Computed values

[DFT-r2SCAN] Sr2ZnF2 [I4/mmm]: calculated band-gap energy = 0.00 eV
[r²SCAN0] X2-Sc₂SiO₅ [No. 15]: calculated band-gap energy = 7.60 eV
[DFT-HSE06] Na3SbO4 [P2/c]: calculated band-gap energy = 4.15 eV
[DFT-HSE06] ZnGaAlTe4 [I-4]: calculated band-gap energy = 1.88 eV
[DFT-HSE06] LaCoN₃ [No. 14]: calculated band-gap energy = 0.53 eV
[DFT-HSE06] MgZn₃Se₄ [No. 215]: calculated band-gap energy = 2.58 eV
[DFT-HSE06] CaMnSi [No. 129]: calculated band-gap energy = 0.43 eV
[DFT-HSE06] Ba₂Ge₂Te₅ [No. 33]: calculated band-gap energy = 1.35 eV
[DD-r²SCANH with spin-orbit coupling] Cd₂BeO₃ [No. 36]: calculated band-gap energy = 2.95 eV
[DFT-HSE06] K3BP2 [C2/c]: calculated band-gap energy = 2.41 eV
[DFT-HSE06] Cu₂ZnSiSe₃S [No. 1]: calculated band-gap energy = 2.19 eV
[DD-r²SCANH] Mg₃V₂O₈ [No. 64]: calculated band-gap energy = 6.31 eV; vs expt.: optical gap = 3.85 eV (fundamental absorption boundary, optical absorption)
[DFT-HSE06] Ho₄MgS₇ [No. 12] (remark: 4f levels left out): calculated band-gap energy = 1.65 eV
[DD-r²SCANH with spin-orbit coupling] SnSiO₄ [No. 82]: calculated band-gap energy = 7.74 eV
[PBE0] LiBeBO₃ [No. 14]: calculated band-gap energy = 9.03 eV
[DFT-r2SCAN] SrMgH₄ [No. 36]: calculated band-gap energy = 3.21 eV
[DD-r²SCANH with spin-orbit coupling] ZrPtSn [F-43m]: calculated band-gap energy = 1.23 eV
[DFT-r2SCAN] Th₃Hg₂C [No. 65]: calculated band-gap energy = 0.00 eV
[DD-r²SCANH with spin-orbit coupling] ScInS₃ [No. 36]: calculated band-gap energy = 3.20 eV
[DFT-HSE06] Tm2Te3 [Fddd] (remark: 4f levels left out): calculated band-gap energy = 1.22 eV
[DFT-HSE06] Ti₃SnO₈ [No. 3]: calculated band-gap energy = 4.06 eV
[DFT-HSE06] Al₂SiS [No. 122]: calculated band-gap energy = 1.75 eV
[r²SCAN+U] K₂Cu₃Ge₅O₁₄ [No. 2]: calculated band-gap energy = 2.31 eV
[DD-RSH-CAM with spin-orbit coupling] CaZn₂Se₃ [No. 9]: calculated band-gap energy = 3.38 eV